Simulation summary

Q: What does HSE06 + SOC give for n-type carriers in BaSr₅O₆ (space group C2/m)?
A: The maximum S²σ/τ at 300 K is 11 ×10¹⁰ W/(m K² s), the maximum S²σ/τ at 600 K is 30 ×10¹⁰ W/(m K² s) and the maximum S²σ/τ at 900 K is 52 ×10¹⁰ W/(m K² s).